First-principles data

When Mo3Te4 (R-3) (+1.6% biaxial strain in the (11-20) plane) is calculated with PET-MAD-S 1.6 (machine-learned potential), the ΔE vs. the undeformed cell is 2.075 meV/atom and the average in-plane normal stress (+ tensile, − compressive) is 0.773 GPa.
When Mg2AgF5 (Cmcm) (+2% biaxial strain in the (001) plane, other dimensions held) is calculated with PBEsol, the ΔE vs. the undeformed cell is 5.214 meV/atom and the average in-plane normal stress (+ tensile, − compressive) is 3.193 GPa.
We ran PET-OMat-S (machine-learned potential) on Au6InSn (Cmmm) (+2.25% shear strain between [100] and [010]) and found that its ΔE vs. the undeformed cell is 0.458 meV/atom and its tangential stress is 0.336 GPa.
When CoNi3 (P63/mmc, #194) (-1.2% (0001) biaxial strain) is calculated with EAM (force field), the ΔE vs. the undeformed cell is 3.978 meV/atom and the average in-plane normal stress (+ tensile, − compressive) is -4.955 GPa.
We ran MEAM (force field) on carborundum (SiC) (P3m1, #156) (-1% (11-20) biaxial strain) and found that its ΔE vs. the undeformed cell is 3.132 meV/atom and its average in-plane normal stress (+ tensile, − compressive) is -4.875 GPa.
We ran MEAM (force field) on Pt3Mo (Pm-3m, #221) (-0.75% (001) biaxial strain) and found that its ΔE vs. the undeformed cell is 1.106 meV/atom and its average in-plane normal stress (+ tensile, − compressive) is -1.620 GPa.
We ran r2SCAN on a 2D sheet of ReOsO6 (under an in-plane biaxial strain of +0.8%) (remark: doubtful: two programs disagree under PBEsol) and found that its ΔE vs. the undeformed cell is 2.197 meV/atom.
When AlHg2CuSe4 (Cm, #8) (under uniaxial strain of +2% in the [001] direction) is calculated with SG4, the ΔE vs. the undeformed cell is 1.291 meV/atom and the uniaxial stress σ (positive in tension) is 0.803 GPa.
When GaCdAgTe2Se (Cc, #9) (ε_biax = +3% in the (100) plane, all other strains zero) is calculated with MACE-MPA-0 (machine-learned potential), the ΔE vs. the undeformed cell is 14.87 meV/atom and the average in-plane normal stress (+ tensile, − compressive) is 2.378 GPa.
When Hf2Ti2MoIr3 (I-4m2) (+1% biaxial strain in the (001) plane, other dimensions held) is calculated with PET-MAD-S 1.6 (machine-learned potential), the ΔE vs. the undeformed cell is 4.173 meV/atom and the average in-plane normal stress (+ tensile, − compressive) is 4.072 GPa.
When InGa3Sb2As2 (P3m1) (+3.6% uniaxial strain along [1-100], other dimensions held) is calculated with r2SCAN, the ΔE vs. the undeformed cell is 9.973 meV/atom and the uniaxial stress σ (positive in tension) is 3.228 GPa.
We ran MACE-MPA-0 (machine-learned potential) on VNiO4 (C2/m, #12) (+3% strain along [010], no Poisson relaxation) and found that its ΔE vs. the undeformed cell is 7.776 meV/atom and its uniaxial stress σ (positive in tension) is 6.685 GPa.
When ZnHgMg2S4 (Cm, #8) (+3% (010) biaxial strain) is calculated with PBEsol+D3(BJ), the ΔE vs. the undeformed cell is 11.57 meV/atom and the average in-plane normal stress (+ tensile, − compressive) is 2.897 GPa.
We ran MACE-MPA-0+D3(BJ) (machine-learned potential) on Bi3SbS2Te4 (R3m, #160) (ε_biax = -3.6% in the (0001) plane, all other strains zero) and found that its ΔE vs. the undeformed cell is 25.98 meV/atom and its average in-plane normal stress (+ tensile, − compressive) is -4.108 GPa.
When FeRuP4 (P2/m, #10) (+2% (001) biaxial strain) is calculated with PBEsol, the ΔE vs. the undeformed cell is 15.15 meV/atom and the average in-plane normal stress (+ tensile, − compressive) is 8.829 GPa.
We ran PET-OMAD-S (machine-learned potential) on CdCu2SiSe2Te2 (Fmm2, #42) (ε_biax = -2.25% in the (100) plane, all other strains zero) and found that its ΔE vs. the undeformed cell is 11.05 meV/atom and its average in-plane normal stress (+ tensile, − compressive) is -3.367 GPa.
We ran PET-OMAD-S (machine-learned potential) on bismuth trioxide (Bi2O3) (P-421c, #114) (-0.5% (001) biaxial strain) and found that its ΔE vs. the undeformed cell is 0.168 meV/atom and its average in-plane normal stress (+ tensile, − compressive) is -0.348 GPa.
When Mn2CoAl (F-43m) (+1.5% biaxial strain in the (110) plane, other dimensions held) is calculated with MACE-MPA-0 (machine-learned potential), the ΔE vs. the undeformed cell is 4.974 meV/atom and the average in-plane normal stress (+ tensile, − compressive) is 4.382 GPa.
We ran PET-OMat-S (machine-learned potential) on Hg2Ge2PAs3 (C2) (-1% biaxial strain in the (001) plane) and found that its ΔE vs. the undeformed cell is 1.601 meV/atom and its average in-plane normal stress (+ tensile, − compressive) is -1.020 GPa.
When ordered Co3Si0.5Ge1.5 (Cm, #8) (-3.6% strain along [001], no Poisson relaxation) is calculated with r2SCAN (remark: doubtful), the ΔE vs. the undeformed cell is 18.16 meV/atom.
We ran SevenNet-l3i5 (machine-learned potential) on AlNiCoNb (F-43m, #216) (ε_biax = -1.5% in the (001) plane, all other strains zero) and found that its ΔE vs. the undeformed cell is 6.682 meV/atom and its average in-plane normal stress (+ tensile, − compressive) is -5.563 GPa.
We ran PET-OMat-S (machine-learned potential) on B20 cobalt monogermanide (P213, #198) (+1.5% (111) biaxial strain) and found that its ΔE vs. the undeformed cell is 4.764 meV/atom and its average in-plane normal stress (+ tensile, − compressive) is 3.996 GPa.
We ran MACE-MPA-0+D3(BJ) (machine-learned potential) on C8H14O4 (P1) (+1% biaxial strain in the (010) plane) (remark: doubtful: it relaxed to a cell whose proportions differ from the given one's by over 8%) and found that its ΔE vs. the undeformed cell is 0.119 meV/atom and its average in-plane normal stress (+ tensile, − compressive) is 0.210 GPa.
When GeSi5 (P3m1) (+2.4% uniaxial strain along [11-20]) is calculated with PBEsol, the ΔE vs. the undeformed cell is 5.402 meV/atom and the uniaxial stress σ (positive in tension) is 3.369 GPa.